DFT results

KLiO₇S₂ [C2, no. 5]; r2SCAN; density: 2.30 g/cm^3; decomposition energy (negative if stable): 30 meV per atom; atomisation energy per atom: 4.31 eV per atom
AgNaS [C2/m, no. 12]; r²SCAN+rVV10; density: 4.38 g/cm^3; decomposition energy (negative if stable): 74 meV per atom; atomisation energy per atom: 3.11 eV per atom
F₆NaScTl₂ [Fm-3m, no. 225]; r2SCAN; density: 6.22 g/cm^3; decomposition energy (negative if stable): -36 meV per atom; atomisation energy per atom: 4.57 eV per atom
Ni₂YZn₂ [I4/mmm, no. 139]; r2SCAN; density: 7.11 g/cm^3; atomisation energy per atom: 3.57 eV per atom; electronic density of states at the Fermi level N(EF): 0.47 per eV per atom
BaCl₄Tl₂ [P4/mmm, no. 123]; r²SCAN+rVV10; density: 5.53 g/cm^3; atomisation energy per atom: 3.68 eV per atom
FeSc₂Si₂ [C2/m, no. 12]; r2SCAN; density: 4.09 g/cm^3; decomposition energy (negative if stable): -1 meV per atom; electronic density of states at the Fermi level N(EF): 0.67 per eV per atom
Be₇Cu₂Te₈ [Imm2, no. 44]; r2SCAN; density: 5.28 g/cm^3; decomposition energy (negative if stable): 104 meV per atom; atomisation energy per atom: 3.38 eV per atom
Fe₉Si₈Zr₂ [P6/mmm, no. 191]; r2SCAN; density: 6.18 g/cm^3; decomposition energy (negative if stable): 6 meV per atom; atomisation energy per atom: 5.19 eV per atom; electronic density of states at the Fermi level N(EF): 0.51 per eV per atom